Simulation summary

Sc₄IrAl in F4̄3m, #216
functional: r²SCAN
mean Bader charge on scandium atoms: 1.24 e
mean Bader charge on iridium atoms: -3.08 e
mean Bader charge on aluminum atoms: -1.75 e